Holes in ZrTi2Ni2Pd2As4 (Pm) was studied in r2SCAN+SOC (remark: The undoped crystal's own electrons and holes change the coefficient by 10 μV/K or more up to 10²⁰ per cm³ at 300 K, up to 10²¹ at 600 K and up to 10²¹ at 900 K, and the second set's often at heavier doping and lower temperature too. Those values, of which some even have their sign reversed, hang on the overlap, and on giving electrons and holes the same relaxation time. r2SCAN can close a real gap. HSE06 gives these bands no gap), where its Seebeck coefficient at 300 K (doping 1e+18 per cm³) equals -7 μV/K, its Seebeck coefficient at 300 K (doping 1e+19 per cm³) equals -6 μV/K, its Seebeck coefficient at 300 K (doping 1e+20 per cm³) equals 8 μV/K and its Seebeck coefficient at 300 K (doping 1e+21 per cm³) equals 49 μV/K.
TaRu₃ (P6̄m2) was studied in r²SCAN (remark: without LO-TO splitting), where its highest zone-center phonon frequency equals 245 cm-1.
Within GGA-PBEsol, Fe7Co (P4/mmm) is found to have a plasma energy (carriers by spin, majority) of 4.0 eV, a states at Fermi level (carriers by spin, majority) of 0.71 per eV per atom, an electron phonon coupling lambda (carriers by spin, majority) of 0.25, a transport electron phonon coupling (carriers by spin, majority) of 0.27, a plasma energy (carriers by spin, minority) of 3.3 eV and a states at Fermi level (carriers by spin, minority) of 0.28 per eV per atom.
La3CuSiS7 (P63) was studied in r²SCAN (remark: signs depend on the cell's orientation), where its piezoelectric strain coefficient (d14) equals 1.4 pC/N, its piezoelectric strain coefficient (d15) equals 5.8 pC/N, its piezoelectric strain coefficient (d31) equals 5.3 pC/N and its piezoelectric strain coefficient (d33) equals -9.2 pC/N.
scheelite-type CaSeO₄ was studied in r²SCAN, where its highest phonon frequency equals 930 cm-1, its highest longitudinal phonon frequency at gamma equals 930 cm-1, its mean phonon frequency equals 397 cm-1, its Debye temperature of the mean phonon frequency equals 763 K, its widest phonon gap equals 326 cm-1 and its zero point energy equals 73.9 meV/atom.
Within r²SCAN, WMo₃S₈ (P6̄m2) is found to have a powder d of 3.48 pm/V, a largest d with pump and harmonic polarised alike of 5.04 pm/V and a Miller ratio of 0.003 pm/V.
Within r²SCAN, AgCu₂PS₄ (Pmn2₁) is found to have a mean longitudinal polar phonon of 33 meV.
C₇H₇CoNO₆ (C2/c) was studied in r2SCAN+rVV10, where its rms displacement along one axis at 298 K (N) equals 0.117 Å, its rms displacement along one axis at 298 K (H) equals 0.181 Å, its rms displacement along one axis at 298 K (Co) equals 0.109 Å, its rms displacement along one axis at 298 K (C) equals 0.117 Å and its rms displacement along one axis at 298 K (O) equals 0.144 Å.